| Compound | Symmetry | Functional | Result |
|---|---|---|---|
| Ga5Sc2Sn | P4/mmm | r2SCAN meta-GGA | spectral width of the hyperbolic region 0.00 eV; chroma C* 3; L* colour parameter 87; red–green coordinate a* -2; CIELAB yellow-blue coordinate b* 3; lowest plasma energy Ep over electric-field directions 6.09 eV |
| AlRe | P4/nmm | r2SCAN meta-GGA | spectral width of the hyperbolic region 0.00 eV; chroma C* 4; L* colour parameter 75; red–green coordinate a* 1; CIELAB yellow-blue coordinate b* -4; solar absorptance of a flat surface 53 % |